Simulation summary

We ran r²SCAN on an O atom (neighbours Ga at 1.87 Å (which has 5 O), In at 2.06 Å (5 O), In at 2.22 Å (5 O); 2.8 Å from the defect) at an O vacancy holding two H (charge 0; as two H on metals; the missing O was bonded to 1 In and 2 Ga; nearest metals Ga at 1.6 Å, In at 2.2 Å, Ga at 2.5 Å, Zn at 2.9 Å and Ga at 3.6 Å) in amorphous InGaZnO4 of low density (5.53 g/cm³) (remark: not checked against measurements; a learned potential made the glass; with the core hole its sign may differ) and found that its O 1s BE shift (initial state only) vs. mean O BE of the defect-free film is -0.52 eV and its initial-state contribution to the O 1s binding energy shift, referenced to the same atom with no defect present is -0.87 eV.